## a single Ir adatom on Mo(110) under 1.5% of biaxial compression
r²SCAN+rVV10 results
d(ad–Mo), shortest, most stable site: 2.42 Å
perpendicular height over the clean surface's highest atom, in the most favorable site: 1.83 Å
Bader charge in the most favourable adsorption site: -0.85 e
absolute value of the Hirshfeld-projected spin moment on the adatom, most stable site: 0.00 Bohr magnetons